compound; space group; system; functional; result
vanadium gallium silicide V2GaSi; #194; -; MS-PBEl; DOS near E_F (about ±0.2 eV) 0.841 states/eV per atom
Ti2Sr2As2OF2; #139; -; PBEsol; ΔH_f -2.4 eV/atom
Ga2AlPAs2; Imm2; -; GW (G0W0@PBEsol); computed bandgap energy 1.9 eV
cadmium mercury zinc sulfide Cd3Hg2Zn3S8; #156; -1% uniaxial strain parallel to [0001]; PBEsol; "harmonic mean of the directional hole effective masses 0.267 mₑ; total energy per atom referenced to zero strain 0.663 meV atom⁻¹; σ_uniaxial (tensile > 0) -0.855 GPa"